First-principles data

zinc-blende BN, C_B–Mg_B center, charge -1, spin 1/2, about C1 symmetry, nucleus: B with 4 N at 1.56 to 1.57 Å, 2.35 Å from the atom with the most spin
functional: r2SCAN on HSE06 geometries
remark: this charge is never the stable one
e²qQ/h for ¹¹B: -0.19 MHz
atomic spin population (Voronoi partitioning): 0.018 electrons